amorphous InGaZnO$_4$ (a-InGaZnO$_4$), O atom (bonded to 2 In and 1 Ga; to 1 In and 2 Ga without the defect; 3.20 Å from the defect) at an O vacancy (charge 0; the missing O was bonded to 1 In, 1 Ga and 2 Zn; nearest metals Zn at 1.5 Å, Ga at 2.0 Å, Zn at 2.3 Å, In at 2.9 Å and Ga at 3.3 Å) by LAK on r2SCAN geometries (remark: such values missed their lab check; a learned potential made the glass) -> C_Q (e²qQ/h) of ¹⁷O 4.99 MHz